Computed values

Compound, Case, Functional, Remark, n-type Schottky barrier for P away from the electrode relative to P toward it [eV], Effective electrode screening length (λ_eff) [Å]
a shorted capacitor of tetragonal (P4mm) BaTiO3 (001) between Ru(0001) electrodes, "11 cation planes thick, ending in TiO2, hcp Ru strained to fit the film, abrupt single-domain model", r2SCAN+rVV10, "this method missed its lab check; carriers spilled into the film in r2SCAN+rVV10, so barriers and fields reflect a pinned band edge, not the interface; includes any change in the interface's bonding", 0.32, 0.088